First-principles data

Compound	Case	Functional	Remark	Result
a-In–Ga–Zn–O with cation ratio In:Ga:Zn = 1:2:1	Ga atom (bonded to 4 O; 2.52 Å from the defect) at interstitial H (charge +1; as a hydroxyl; nearest metals Ga at 2.5 Å, Ga at 2.5 Å, Zn at 2.9 Å, In at 3.0 Å and In at 3.9 Å)	LAK on r2SCAN geometries	such values missed their lab check; a learned potential made the glass	NQCC C_Q for Ga-71 21.4 MHz
amorphous Ga2O3	Ga atom (neighbours O at 1.82, 1.85, 1.85 and 1.91 Å; nearest metal Ga at 2.87 Å; 2.93 Å from the defect) at an O vacancy (charge +2; the missing O was bonded to 2 Ga; nearest metals Ga at 2.5 Å, Ga at 2.9 Å, Ga at 3.2 Å, Ga at 3.4 Å and Ga at 3.6 Å)	DFT (r2SCAN)	such values missed their lab check; a learned potential made the glass; includes a lasting rearrangement of the glass	NQCC C_Q for Ga-71 26.6 MHz; asymmetry parameter η of the electric field gradient tensor 0.76
gallium zinc oxide (amorphous, 5 Ga per 1 Zn)	Ga atom (neighbours O at 1.84, 1.86 and 1.89 Å; H at 1.58 Å; nearest metal Ga at 2.77 Å; 1.58 Å from the defect) at an O vacancy with one H 2.4 Å away (charge -1; as H on metal; the missing O was bonded to 2 Ga and 1 Zn; the metals nearest to the vacant site are Ga at 1.5 Å, Zn at 1.7 Å, Ga at 2.1 Å, Ga at 2.6 Å and Ga at 2.9 Å)	LAK on r2SCAN geometries	such values missed their lab check; a learned potential made the glass; metals trap two of the electrons	NQCC C_Q for Ga-71 13.0 MHz; asymmetry parameter η of the electric field gradient tensor 0.43
gallium zinc oxide (amorphous, 2 Ga per 1 Zn)	Ga atom (bonded to 4 O; 3.49 Å from the defect) at an O vacancy holding one H (charge -1; as H on metal; the missing O was bonded to 3 Ga; nearest metals Ga at 1.6 Å, Ga at 1.7 Å, Ga at 2.2 Å, Zn at 3.3 Å and Ga at 3.5 Å)	HSE06 on r2SCAN geometries	such values missed their lab check; a learned potential made the glass; metals trap two of the electrons	NQCC C_Q for Ga-71 31.7 MHz
a-In–Ga–Zn–O with cation ratio In:Ga:Zn = 1:4:1	Ga atom (bonded to 4 O at 1.83 to 1.89 Å) (the higher in coupling of 2 such), defect-free quenched configuration #3	DFT (r2SCAN)	such values missed their lab check; a learned potential made the glass	NQCC C_Q for Ga-71 -12.7 MHz; asymmetry parameter η of the electric field gradient tensor 0.89
a-In–Ga–Zn–O with cation ratio In:Ga:Zn = 2:3:1	Ga atom (bonded to 4 O; 3.69 Å from the defect) at an O vacancy holding one H (charge +1; as H on metal; the missing O was bonded to 2 Ga and 1 Zn; nearest metals Ga at 1.7 Å, Ga at 1.7 Å, Zn at 2.6 Å, Ga at 3.5 Å and Zn at 3.5 Å)	DFT (r2SCAN)	such values missed their lab check; a learned potential made the glass; includes a lasting rearrangement of the glass	NQCC C_Q for Ga-71 10.9 MHz; asymmetry parameter η of the electric field gradient tensor 0.32
gallium zinc oxide (amorphous, 1 Ga per 1 Zn)	Ga atom (bonded to 4 O; to 5 O without the defect; 2.17 Å from the defect) at an O vacancy (charge +2; the missing O was bonded to 2 Ga and 2 Zn; nearest metals Ga at 2.2 Å, Zn at 2.4 Å, Zn at 2.5 Å, Ga at 2.6 Å and Ga at 3.2 Å)	DFT (r2SCAN)	such values missed their lab check; a learned potential made the glass	NQCC C_Q for Ga-71 -10.7 MHz; asymmetry parameter η of the electric field gradient tensor 0.72
amorphous In-Ga oxide (In:Ga = 2:1)	Ga atom (bonded to 4 O; 3.15 Å from the defect) at an O vacancy holding one H (charge -1; as H on metal; the missing O was bonded to 1 In and 2 Ga; nearest metals In at 1.5 Å, Ga at 2.1 Å, Ga at 2.1 Å, In at 3.2 Å and Ga at 3.4 Å)	LAK on r2SCAN geometries	such values missed their lab check; a learned potential made the glass; the structure isn't a minimum in HSE06; it may ionize in a larger cell; metals trap two of the electrons, and in HSE06 such forms are almost never as stable as charge +1	NQCC C_Q for Ga-71 21.4 MHz
amorphous In-Ga oxide (In:Ga = 1:5)	Ga atom (bonded to 4 O; 3.22 Å from the defect) at an O vacancy (charge +2; the missing O was bonded to 3 Ga; nearest metals Ga at 2.2 Å, Ga at 2.6 Å, Ga at 2.9 Å, Ga at 3.1 Å and Ga at 3.1 Å)	DFT (r2SCAN)	such values missed their lab check; a learned potential made the glass	NQCC C_Q for Ga-71 15.6 MHz; asymmetry parameter η of the electric field gradient tensor 0.51
amorphous InGaZnO4	Ga atom (bonded to 5 O; to 4 O without the defect; 3.53 Å from the defect) at interstitial H (charge +1; as a hydroxyl; nearest metals Ga at 2.3 Å, In at 2.5 Å, Zn at 2.5 Å, In at 2.8 Å and In at 3.4 Å)	HSE06 on r2SCAN geometries	such values missed their lab check; a learned potential made the glass; includes a lasting rearrangement of the glass	NQCC C_Q for Ga-71 12.5 MHz
indium gallium oxide (amorphous, 1 In per 2 Ga)	Ga atom (bonded to 4 O at 1.82 to 1.89 Å), defect-free quenched configuration #4	DFT (r2SCAN)	such values missed their lab check; a learned potential made the glass	NQCC C_Q for Ga-71 -13.2 MHz; asymmetry parameter η of the electric field gradient tensor 0.48
a-In–Ga–Zn–O with cation ratio In:Ga:Zn = 1:3:2	Ga atom (bonded to 4 O at 1.82 to 1.90 Å), defect-free quenched configuration #8	DFT (r2SCAN)	such values missed their lab check; a learned potential made the glass	NQCC C_Q for Ga-71 -17.7 MHz; asymmetry parameter η of the electric field gradient tensor 0.83